{"compound": "NaHgI", "space_group": "Cmcm", "method": "r²SCAN+rVV10", "spectral width of the transparent region above the lowest plasmon frequency [eV]": 0.73, "photon-energy span of the hyperbolic band [eV]": 0.72, "chroma in the L*a*b* color space": 8, "L*": 68, "a*": -7, "b* value": -4}
{"compound": "Cu2CaSi2", "space_group": "I4/mmm", "method": "r²SCAN", "r2SCAN square-wire resistivity ρ (w = 8 nm, T = 300 K) [μΩ-cm]": 17.4}
{"compound": "Zn2SeS", "space_group": "P-4m2", "method": "a calculation of effective masses (r²SCAN on HSE06's structure, without spin-orbit coupling)", "minimum eigenvalue of the hole effective-mass tensor [mₑ]": 0.65, "effective hole mass mh* along the direction of largest mass [mₑ]": 0.76, "vertical energy spacing from the valence band edge to the next band below [eV]": 0.00, "minimum vertical separation between the two lowest conduction bands near the CBM (r2SCAN) [eV]": 1.40, "minimum VB1–VB2 splitting over states near the VBM [eV]": 0.00, "absolute CBM offset between spin channels [eV]": 0.00}
{"compound": "ZnYGe", "space_group": "P-6m2", "method": "PBEsol", "ω_log [meV]": 9.8, "λL (clean limit) [nm]": 55, "ξ0 (clean limit) [nm]": 341, "Fermi-surface variation of the superconducting energy gap Δ [%]": 47, "twice the first moment of the Eliashberg function α²F(ω) [meV²]": 99}
{"compound": "NaK5C6O18", "space_group": "P1", "method": "PBEsol", "magnetic moment per atom [μB/atom]": 0.00}
{"compound": "Sr2BaGe2N2", "space_group": "P21/m", "method": "r²SCAN+rVV10", "magnetic moment per atom [μB/atom]": 0.00}
{"compound": "MgPbSe2", "space_group": "P3m1", "method": "rev-vdW-DF2", "E_form [eV per atom]": -0.86}
{"compound": "CdAgBr3", "space_group": "R3c", "method": "a learned potential, quasi-harmonic to first order, on a structure that the potential relaxed and DFT didn't", "mean linear thermal expansivity at 300 K calculated with a machine-learned force field (MLFF) [10⁻⁶/K]": 17.8, "Grüneisen parameter γ at 300 K (MLIP)": 1.60, "thermal pressure coefficient at 300 K from a machine-learning potential [MPa/K]": 2.43, "linear thermal expansion coefficient along the a axis at 300 K from a machine-learning potential [10⁻⁶/K]": 13.7, "b-axis CTE at 300 K (ML potential) [10⁻⁶/K]": 13.7, "αc (300 K, MLIP) [10⁻⁶/K]": 25.9}
{"compound": "LaBrCl2", "space_group": "P21/m", "method": "HSE06", "calculated electronic band gap [eV]": 5.15}
{"compound": "Ra2SrCl6", "space_group": "P-6", "method": "r²SCAN+rVV10", "E_form [eV per atom]": -2.94}
{"compound": "Mg2H2Se", "space_group": "P-3m1", "method": "HSE06", "atomic volume [Å^3/atom]": 14.0}
{"compound": "BiRbS2", "space_group": "P21/c", "method": "r²SCAN+rVV10", "E_form [eV per atom]": -0.86}
{"compound": "InSrAsO", "space_group": "P63mc", "method": "r²SCAN", "calculated electronic band gap [eV]": 1.42}
{"compound": "AcCsSe2", "space_group": "R-3m", "method": "HSE06", "calculated electronic band gap [eV]": 3.19}
{"compound": "Zn3Sr3Sb4", "space_group": "I-43d", "method": "r²SCAN+rVV10", "magnetic moment per atom [μB/atom]": 0.00}
{"compound": "Hg4Pt", "space_group": "Im-3m", "method": "PBEsol", "ω_log [meV]": 6.2, "twice the first moment of the Eliashberg function α²F(ω) [meV²]": 14}
{"compound": "Th3C2N", "space_group": "P-3m1", "method": "PBEsol", "atomic volume [Å^3/atom]": 18.2}
{"compound": "SnAuSe", "space_group": "P213", "method": "r²SCAN", "ρ_calc [g/cm³]": 9.20, "cohesive energy Ec [eV per atom]": 3.34, "Fermi-level density of states [per eV per atom]": 0.235}
{"compound": "BaPt2", "space_group": "Fd-3m", "system": "wavelength: 633, thickness: 10", "method": "PBEsol, for the best-conducting or the mean polarisation", "remark": "above a zero of ε1 at 0.72 eV that is too damped to count", "energy of the lowest-lying plasmon mode for the most conducting or the mean polarization [eV]": 11.08}
{"compound": "Al2MgSe2S2", "space_group": "R-3m", "method": "r²SCAN+rVV10", "calculated electronic band gap [eV]": 2.81}
{"compound": "Os6Sc2C", "space_group": "Fm-3m", "system": "wavelength: 633, thickness: 10", "method": "r²SCAN", "chroma in the L*a*b* color space": 12, "solar absorptivity of a planar surface [%]": 36, "light transmittance τv of a layer of thickness 10 nm under daylight illumination [%]": 33, "photon-energy span of the hyperbolic band [eV]": 0.00, "polarization contrast in reflectance at 633 nm [points]": 0, "average 400–700 nm optical absorption per particle volume for a small spherical nanoparticle in water [μm² per μm³]": 12.2}
{"compound": "TlPdCsAs2", "space_group": "Cmcm", "system": "gap: HSE06, wavelength: 589, thickness: 500", "method": "r²SCAN+rVV10 with independent particles and HSE06's gap", "remark": "on HSE06's gap", "absorption coefficient at 589 nm [per μm]": 44.03, "maximum theoretical power conversion efficiency (PCE) of a solar absorber layer 500 nm thick [%]": 23.8}
{"compound": "SrCu3O4", "space_group": "Pmmm", "method": "r²SCAN", "minimum ħω_p over polarizations [eV]": 0.34, "solar absorptivity of a planar surface [%]": 51, "−ε′/ε″ (633 nm)": 0.70, "reflectance at 633 nm [%]": 38, "light transmittance τv of a layer of thickness 10 nm under daylight illumination [%]": 88}
{"compound": "CeLi8O6", "space_group": "R-3", "method": "r²SCAN", "remark": "or more", "effective mass of electrons [mₑ]": 50.00}
{"compound": "SnZnK", "space_group": "P4/nmm", "method": "r²SCAN", "E_form [eV per atom]": -0.15}
{"compound": "SnK2P2", "space_group": "Ibam", "method": "optB88-vdW", "calculated lowest direct bandgap [eV]": 1.34}
{"compound": "Sn3PdBa", "space_group": "I4mm", "method": "isotropic Eliashberg theory in PBEsol", "isotropic Migdal–Eliashberg critical temperature [K]": 0.0}
{"compound": "Rb2V4O11", "space_group": "P2", "method": "r²SCAN", "E_form [eV per atom]": -2.52}
{"compound": "Y2NH2", "space_group": "P-3m1", "method": "PBEsol", "atomic volume [Å^3/atom]": 12.4}
{"compound": "Hg3O", "space_group": "P-1", "method": "r²SCAN+rVV10", "magnetic moment per atom [μB/atom]": 0.00}
{"compound": "Bi2AlNa3", "space_group": "Ibam", "method": "r²SCAN, of the electrons alone, at long wavelengths", "Δn": 0.550, "optical index n": 3.260}
{"compound": "Al2O3 (aluminum oxide)", "space_group": "Pna21", "method": "r²SCAN", "optical permittivity ε_opt": 3.03, "lowest zone-center optical phonon frequency [cm^-1]": 137, "highest optical phonon frequency for q → 0 including the nonanalytic term [cm^-1]": 952, "average polar-mode frequency ⟨ω⟩ [cm^-1]": 273, "experiment": "Al2O3 (amorphous): electronic permittivity 3.2"}